Compound  Symmetry  System  Method  Thermoelectric power (TEP) at 600 K with doping of 1e+18 per cubic centimetre [μV/K]  Thermoelectric power (TEP) at 600 K with doping of 1e+19 per cubic centimetre [μV/K]  Thermoelectric power (TEP) at 600 K with doping of 1e+20 per cubic centimetre [μV/K]  Thermoelectric power (TEP) at 600 K with doping of 1e+21 per cubic centimetre [μV/K]
MgBa2B6O12  R-3  conduction electrons  r²SCAN with spin–orbit coupling  -512  -316  -142  -77